Task: estimate the DFT-LDA result for orthorhombic CuPd₂Y (#69).
Answer: electronic density of states near the Fermi level (within about 0.4 eV) 0.304 states/eV per atom

Q: What does HSE06 hybrid DFT give for a (100)-oriented film of NOSbTh₂ (about 10 Å thick, with Hf for the outermost Th)?
A: The work function Φ is 3.63 eV.

Q: What does HSE06 hybrid DFT give for the point defect S_O (4-fold site) in cubic B₆Co₄O₁₃ (#217) (1 in 26) (remark: not the ground state)?
A: The computed largest eigenvalue gap in the neighborhood of the Fermi level is 4.473 eV, the computed gap between the highest occupied and lowest unoccupied levels is 4.473 eV, the net spin magnetic moment per cell is 24 μ_B and the largest local magnetic moment (spin contribution) is 2.654 μ_B.

Q: What does r2SCAN meta-GGA give for the point defect K_La (6-fold site) in rhombohedral La₄O₁₂Ti₃ (#148) (1 in 8)?
A: The net spin magnetic moment per cell is 2 μ_B and the largest local magnetic moment (spin contribution) is 0.200 μ_B.

Q: What does HSE06@PBE give for a (001)-oriented film of HgKSe (about 7 Å thick (on the ordered crystal's own axes), with Tl for the outermost K)?
A: The E_vac − E_VBM is 4.48 eV.

Q: What does DFT-LDA give for monoclinic Ga₃PtSr (#15)?
A: The electronic density of states near the Fermi level (within about 0.4 eV) is 0.352 states/eV per atom.

Task: estimate the BEEF-vdW result for orthorhombic CaMn₂NP (#63).
Answer: computed band-gap energy 0.00 eV

Task: estimate the PET-OMat-S (machine-learned potential) result for the point defect Pb_Si in tetragonal AgCuSi₂Sr (#119) (1 in 10).
Answer: substitution energy E_sub 0.66 eV

Q: What does HSE06 hybrid DFT give for monoclinic Ba₃N₆Sr₃Ta₂ (#6) (remark: doubtful: the cell and its end members may not have kept one structure)?
A: The mixing energy relative to Sr₃TaN₃ and Ba₃TaN₃ in the Cmcm structure is 15.27 meV/atom.

Q: What does rVV10 give for rhombohedral In₃Te₄ (#166)?
A: The electronic density of states near the Fermi level (within about 0.4 eV) is 0.311 states/eV per atom.

Task: estimate the DFT (PBEsol) result for the neutral point defect Nᵢ in orthorhombic N₇NbTa₆ (#38) (28-atom cell, from the pure elements).
Answer: formation energy 4.90 eV

Task: estimate the r2SCAN meta-GGA result for the point defect Sr_W in orthorhombic tungsten diphosphide (1 in 12).
Answer: electronic density of states near the Fermi level (within about 0.4 eV) 0.242 states/eV per atom

Q: What does HSE06 hybrid DFT give for triclinic CNiO₅ (#1) (remark: doubtful: the run may have ended in a false, metastable or unconverged electronic or spin state)?
A: The magnetization M is 0.29 μ_B/atom.

Q: What does EAM (force field) give for Pt3Ag2 (I4/mmm)?
A: The mean atomic volume is 15.6 A^3/atom.

Q: What does HSE06+D3(BJ) give for trigonal Ga₃In₅Se₇Te (#156)?
A: The computed largest eigenvalue gap in the neighborhood of the Fermi level is 0.719 eV and the computed gap between the highest occupied and lowest unoccupied levels is 0.719 eV.

Q: What does HSE06 hybrid DFT give for a (100)-oriented surface of tetragonal Au₄Cu₃ (#139) (4.4 Å film)?
A: The computed band-gap energy is 0.00 eV.